First-principles data

| Crystal | Symmetry | Theory | Remark | Alloy formation enthalpy from the R-3m parent compounds Sn3Se4 and Pb3Se4 [meV per atom] |
|---|---|---|---|---|
| Pb2SnSe4 | No. 8 | rVV10 | doubtful: the cell and its end members may not have kept one structure | 14.32 |